First-principles data

reaction Ru(acac)2(CO)2* → Ru(acac)2(CO)* + CO* on Al-terminated RuAl(100), acac: acetylacetonate; harmonic transition-state theory on rev-vdW-DF2 (remark: this method missed its lab check on barriers; the barrier may be far too high, as the path may not begin at the reactant's lowest pose); log10 of the forward rate constant in s⁻¹ (200 °C) -5.1; log10 of the forward rate constant in s⁻¹ (300 °C) -1.8; log10 of the forward rate constant in s⁻¹ (400 °C) 0.6; log10 of the backward rate constant in s⁻¹ (300 °C, per site at unit coverages) -12.3; log10 of the reaction probability per collision from the gas (300 °C) 0.0
the reaction CH3C(CH)NCCHN* → CH3C(CH)NC* + HCN* on Co/Si-terminated CoSi(100); harmonic transition-state theory on rev-vdW-DF2 (remark: this method missed its lab check on barriers); log10 of the forward rate constant in s⁻¹ (200 °C) 1.9; log10 of the forward rate constant in s⁻¹ (300 °C) 4.0; log10 of the forward rate constant in s⁻¹ (400 °C) 5.5; log10 of the backward rate constant in s⁻¹ (300 °C, per site at unit coverages) 4.7
Si$_2$H$_6$* → 2 SiH$_3$* on O-precovered Mo(110) (10.7 O/nm²), supercell area of 1.12 nm²; harmonic transition-state theory on RPBE//rev-vdW-DF2 (remark: the layer rearranges into a higher form than its reference, and a lower one may exist; an adsorbate has partly split; an adsorbed state may be short-lived; it may split as it lands; the layer has a lower arrangement that the search missed; the reactant is unbound in this method, so this means little); log10 of the forward rate constant in s⁻¹ (200 °C) 6.3; log10 of the forward rate constant in s⁻¹ (300 °C) 7.5; log10 of the forward rate constant in s⁻¹ (400 °C) 8.3
reaction Sc(Me-amd)2* → Sc(Me-amd)* + Me-amd* on Al/Sc-terminated Al3Sc(111), Me-amd: N,N'-dimethylacetamidinate; harmonic transition-state theory on RPBE//rev-vdW-DF2; log10 of the forward rate constant in s⁻¹ (200 °C) -0.7; log10 of the forward rate constant in s⁻¹ (300 °C) 1.5; log10 of the forward rate constant in s⁻¹ (400 °C) 3.0; log10 of the backward rate constant in s⁻¹ (300 °C, per site at unit coverages) 10.8